Within transition-state theory on RPBE with r2SCAN+rVV10's prefactor, an isolated Ti adatom at the A-type step (square microfacet) of Ag(111) (remark: the same calculation in r2SCAN+rVV10 missed its lab check on barriers; the adatom is metastable, as it's lower once it enters or rearranges the surface) is found to have a rate per path of hopping along the step's foot (25 °C) of 8.5e+07 s⁻¹, a rate per path of hopping along the step's foot (100 °C) of 7.1e+08 s⁻¹, a rate per path of hopping along the step's foot (250 °C) of 8e+09 s⁻¹ and a rate per path of hopping along the step's foot (400 °C) of 3.1e+10 s⁻¹.